a single Co atom adsorbed on a pseudomorphic Ni bilayer on Ru(0001) was studied in GGA-PBEsol (remark: it's partly embedded in the top layer; the added element's arrangement is assumed), where its shortest interatomic distance to Ni at the equilibrium adsorption site (lowest in energy) equals 2.19 Å, its adatom z coordinate at its ground-state site, with the clean surface's topmost atom at z = 0 equals 0.63 Å, its q_Bader at the most stable adsorption site equals 0.11 e and its Hirshfeld spin moment (absolute value) of the adsorbed atom at its global-minimum adsorption site equals 1.94 μ_B.